Simulation summary

Cd3Ga2Si2As2P2S4 (space group Pc) was studied in DFT-r2SCAN, where its average volume per atom equals 22.9 Å³ per atom.
Within DFT-r2SCAN, InAu3Ba3O6 (space group R-3m, No. 166) is found to have an average volume per atom of 21.2 Å³ per atom.
ZrHfSi2 (space group Amm2, No. 38) was studied in DFT-r2SCAN, where its average volume per atom equals 17.2 Å³ per atom.
Tc5OsN3 (space group R3m, No. 160) was studied in DFT-r2SCAN, where its average volume per atom equals 11.1 Å³ per atom.